Simulation summary

PBEsol on HSE06 geometries predicts that a complex of B substituting for Si and F substituting for O (B_{Si}–F_{O}) in α-quartz silicon dioxide (P3221) (charge -1, spin 1/2, about C1 symmetry, nucleus: O with 2 Si at 1.59 to 1.65 Å, 1.65 Å from the atom with the most spin) (remark: this charge is never the stable one) has an isotropic hyperfine interaction with the oxygen-17 nucleus of -126 MHz, a ¹⁷O anisotropic hfi parameter (A∥ − a)/2 of -11.6 MHz, a ¹⁷O quadrupolar coupling constant C_Q of -4.91 MHz and a ∫(ρ↑ − ρ↓) dV over the atom's Voronoi cell of 0.091 electrons.
B3LYP-D4/C-PCM predicts that the first intermediate in the aqueous cleavage of the Si-N bond of Si(NH2)2F-NHSiH3 (a cluster model of silicon nitride) by acid hydrolysis with H3O⁺ (no further explicit waters, etchant at 1 mol/L, associative path; at this point: adduct) has a Si-N bond distance (bond to the leaving group) of 1.712 Å, an interatomic distance between Si and O in the new bond of 1.654 Å and an angle between the newly formed bond and the leaving-group bond of 125 °.